First-principles data

MoReS$_{4}$, free-standing 2D crystal, -0.5% uniaxial strain along a shortest lattice vector; DFT-PBEsol; unit-cell parameter a 3.069 Å; length of lattice vector b 5.466 Å; mean nearest-neighbor separation 2.377 Å; out-of-plane distance between the outermost atoms 3.300 Å; distance from rhenium to the closest atom in its first coordination shell 2.362 Å; distance from Re to its farthest first-shell neighbor 2.392 Å
rutile GeO2 (P42/mnm); rigid-ion Morse (force field); total-energy difference E − E_P6222 -33.10 meV/atom
Nb2CN (R-3m), -0.75% biaxial strain in the (10-10) plane; PET-OMat-S (machine-learned potential); cell volume per atom 11.2 Å3/atom
SrSc$_{2}$TiO$_{6}$ (R32, No. 155); LAK; theoretical electronic band gap 2.53 eV
Na2TaNbO6 (R3); PW91; theoretical electronic band gap 2.47 eV
WMoO6, sheet; revTPSS (remark: doubtful); electron affinity (EA) 6.80 eV
ordered WS$_{1.5}$Se$_{0.5}$, free-standing 2D crystal; PET-MAD-S 1.6 (machine-learned potential); enthalpy of formation -0.85 eV/atom
TiWN$_{2}$ (P-6m2, No. 187); WC; mean density of states in a window of roughly ±0.4 eV centred on E$_{F}$ 0.550 states/eV per atom